At the r²SCAN+rVV10 level, MnCo2As2 [P4mm, No. 99] shows a cell volume per atom of 15 Å^3/atom. According to r²SCAN+rVV10, the (121) surface of CoBr2 (cobalt dibromide) [Pnnm, No. 58] has an ionisation energy of 6.5 eV. At the r2SCAN level, Mg3NF3 [Pm-3m] shows a calculated band-gap energy of 4.5 eV. At the HSE06 level, PbMgCd4O2(OH)6F4 [Pm, No. 6] shows a calculated band-gap energy of 2.7 eV. At the PBEsol level, Ca2FeRh4B4 [Fmmm] shows a ΔE_f of -0.5 eV/atom. According to r2SCAN, the (551) surface of Cs2SiF6 [Fm-3m] has a surface energy per unit area of 0.2 J m⁻². At the r²SCAN+U+rVV10 level, Zn2MnSnO6 [Imma] shows a cell volume per atom of 11 Å^3/atom. At the r2SCAN level, CoZn [Pmma, No. 51] shows a cell volume per atom of 12 Å^3/atom. According to r2SCAN, Nb2SiO5 [Fdd2] has a cell volume per atom of 13 Å^3/atom. At the r2SCAN level, ScTi4Al15 [I4/m] shows a bulk modulus B_0 of 110 GPa. According to r²SCAN+rVV10, Co2Zn3Sb4 [P63/mmc, No. 194] has a ΔE_f of 0.1 eV/atom. According to r2SCAN, Hf2N (dihafnium nitride) [Pnnm, No. 58] has a D_calc of 13.40 g cm⁻³, a cohesive energy of 7.19 eV/atom and a density of states at the Fermi level of 0.375 per eV per atom. According to r2SCAN, Cu2GeTeSe2 [Imm2, No. 44] has a calculated band-gap energy of 0.0 eV. According to r2SCAN, the (100) CsK2CuGe4 surface [Pnma, No. 62] (remark: perhaps lowered by a distortion) has a surface energy per unit area of 0.4 J m⁻². According to r²SCAN+U, NiAu2ZrO4 [C2/c, No. 15] has a ΔE_f of -1.7 eV/atom. According to HSE06, K3Na(SeS)(CO3) [P3] has a calculated band-gap energy of 3.0 eV. According to HSE06, Mn7F12 [R-3, No. 148] has a site magnetic moment (max.) of 4.28 Bohr magnetons, a magnetization of 0.00 T and an energetic preference for ferromagnetism over the lowest-lying alternative ordering of -20 meV per magnetic atom. According to r2SCAN, KBa5Ni6O18 [P-62m, No. 189] has a bulk modulus B_0 of 86 GPa. At the r2SCAN level, Nb2Mn [I4/mmm] shows a D_calc of 8.55 g cm⁻³, an energy relative to the most stable decomposition products of 82 meV/atom, a cohesive energy of 5.30 eV/atom and a density of states at the Fermi level of 0.47 per eV per atom. According to r2SCAN, Ru2O5 [Pbam] has a site magnetic moment (max.) of 0.58 Bohr magnetons, a magnetization of 0.00 T, a magnitude of the spin polarization at the Fermi level of 0.00 % and an energetic preference for ferromagnetism over the lowest-lying alternative ordering of -42.6 meV per magnetic atom. According to r2SCAN, ZnFe2GeN4 [I212121, No. 24] has a site magnetic moment (max.) of 3.29 Bohr magnetons and a magnetization of 0.00 T. According to HSE06, with r²SCAN's spin-orbit correction and a shift set by hand, Bi2Mg10Te7 [C2] (light: 520, lifetime: 1, gap: HSE06, bands: semilocal, shift: -0.2) (remark: with an input set by hand) has a calculated band gap E_g in the photovoltaic cell of 1.71 eV. At the r²SCAN+rVV10 level, MgPNS2 [R-3, No. 148] shows a D_calc of 1.93 g cm⁻³, an energy relative to the most stable decomposition products of 173 meV/atom and a cohesive energy of 4.07 eV/atom. According to r2SCAN, the (221) ordered AuGa1.5Al0.5 surface [Pn-3m, No. 224] has a surface energy per unit area of 0.9 J m⁻².